{"compound": "RaSr2Ca", "space_group": "P4/mmm", "method": "DFT-r2SCAN", "magnetization M [μB per atom]": 0.00}
{"compound": "Co2O3", "space_group": "R-3c", "method": "DFT-r2SCAN", "electron effective mass [mₑ]": 2.68}
{"compound": "CaPd3Ga2", "space_group": "P6/mmm, no. 191", "method": "DFT-r2SCAN", "magnetization M [μB per atom]": 0.00}
{"compound": "Cs2KO(NO2)", "space_group": "I4cm, no. 108", "method": "r²SCAN+rVV10", "asymmetry parameter of the electric field gradient at the potassium site": 0.00, "nuclear quadrupole coupling constant of potassium-39 [MHz]": 13.51}
{"compound": "Cs2BeTiO4", "space_group": "Pnma", "method": "DFT-r2SCAN", "formation energy per atom [eV atom⁻¹]": -2.66}
{"compound": "YCu3Ga2", "space_group": "Cmmm", "method": "phonons alone in r²SCAN, at 300 K", "r2SCAN electron mean free path at 300 K [nm]": 10.2}
{"compound": "Zr5Ge3B", "space_group": "P6_3/mcm, no. 193", "method": "DFT-r2SCAN", "mean atomic volume [Å^3/atom]": 18.0}
{"compound": "BaCo2Ge2O7", "space_group": "Cmcm, no. 63", "method": "r²SCAN, quasi-harmonic to first order", "mean linear thermal expansion coefficient at 300 K from r2SCAN [ppm/K]": -1.6, "Grüneisen γ (300 K, r²SCAN)": -0.19, "r2SCAN thermal pressure coefficient at 300 K [MPa/K]": -0.39, "linear thermal expansion coefficient along the a axis at 300 K (r2SCAN) [ppm/K]": 6.5, "linear thermal expansion coefficient along the b axis at 300 K (r2SCAN) [ppm/K]": -30.2, "r²SCAN linear thermal expansion coefficient α_c at 300 K [ppm/K]": 18.9}
{"compound": "CePtN", "space_group": "Cmcm, no. 63", "method": "DFT-r2SCAN", "magnetization M [μB per atom]": 0.00}
{"compound": "La3Au2Sb3", "space_group": "P-6m2, no. 187", "method": "r²SCAN+rVV10", "crystal density [g/cm3]": 8.42, "cohesive energy E_c [eV atom⁻¹]": 4.77, "electronic DOS g(E_F) [per eV per atom]": 0.025}
{"compound": "anti-K2NiF4-type Ba4Sb2O", "method": "DFT-r2SCAN", "hole effective mass in the heaviest direction [mₑ]": 4.78, "energy separation to the next band at the valence band maximum [eV]": 0.00, "minimum energy separation to the next conduction band for states near the CBM [eV]": 0.43, "minimum VB1–VB2 splitting over states near the VBM [eV]": 0.00, "magnitude of the exchange splitting of the conduction band edge [eV]": 0.00, "splitting between the spin-up and spin-down valence band maxima [eV]": 0.00}
{"compound": "ScTiN2", "space_group": "Fd-3m", "method": "DFT-r2SCAN", "crystal density [g/cm3]": 4.87, "signed distance to the hull of all other phases (positive above) [meV per atom]": -2, "cohesive energy E_c [eV atom⁻¹]": 6.64, "electronic DOS g(E_F) [per eV per atom]": 0.30}
{"compound": "NbMoO5(OH)", "space_group": "P1", "method": "DFT-r2SCAN", "theoretical bandgap [eV]": 2.45}
{"compound": "Lu3Ni2Ge3", "space_group": "Cmcm, no. 63", "method": "r²SCAN, from the Fermi surface", "mean plasma frequency [eV]": 2.76}
{"compound": "Hf2InS", "space_group": "P-6m2", "method": "DFT-r2SCAN", "formation energy per atom [eV atom⁻¹]": -0.93}
{"compound": "NiPdZn2", "space_group": "I4/mmm, no. 139", "method": "phonons alone in r²SCAN, at 300 K", "r2SCAN electron mean free path at 300 K [nm]": 28.9}